First-principles data

At the r2SCAN+rVV10 level, a loss peak (mostly the Si-H stretch of SiH bonded to three Si) in the infrared difference spectrum (after less before, reacting groups only, field normal to the surface, 20 cm-1 line width) of the step BH3(g) + H* → BH2* + H2(g) (at a surface Ge atom next to Si) on Si(001)-(2×1) surface covered with adsorbed hydrogen (lateral cell size 2.4 nm²) (remark: the product may have lower forms) shows a ν̃_harm of 2157 cm⁻¹.